DFT results

- Cs3Tm(PO4)2 [P-3m1]: r²SCAN (remark: 4f levels left out) E above hull 0.0 meV per atom, density 5.17 g/cm^3